Simulation summary

AlMe3 adsorbed on α-cristobalite SiO2(101) with 4.9 Cl per nm², coverage 0.61 per nm², intact by HSE06-D3//r²SCAN+rVV10 (remark: not checked against measurements; counts from the monomer, though the vapour can be largely dimers; at best metastable, as a reacted form is lower in r2SCAN+rVV10) → adsorption energy (negative if bound) -0.47 eV
HfCl4 adsorbed on Si(111), with one OH on each top Si atom, coverage 0.87 per nm², intact by RPBE-D3//r²SCAN+rVV10 (remark: not checked against measurements; an idealized termination) → adsorption energy (negative if bound) -0.63 eV
AlCl₃ adsorbed on hydroxylated monoclinic HfO₂(1̄11), with 2.3 terminal OH, 2.3 bridging OH and 2.3 H₂O per nm², molecular adsorbate, areal density 0.76 nm⁻² by RPBE-D3//r²SCAN+rVV10 (remark: not checked against measurements; counts from the monomer, though the vapour can be largely dimers; a bond of the surface opens) → adsorption energy (negative if bound) -2.26 eV
CdMe2 adsorbed on hydroxylated α-Al2O3(0001), with 15.3 bridging OH per nm², coverage 0.73 per nm², intact by r²SCAN+rVV10 (remark: not checked against measurements) → adsorption energy (negative if bound) -0.79 eV